With PBEsol, we obtain for a (010) slab of orthorhombic AgCu2GaS4 (Pmn2_1) (t_film = 12.7 Å) a surface energy of 0.53 J/m². With rMS-RPBEl, we obtain for a (11-20) slab of hexagonal CaNiSi2 (P6_3/mmc) (t_film = 7.7 Å) a work function of 3.75 eV.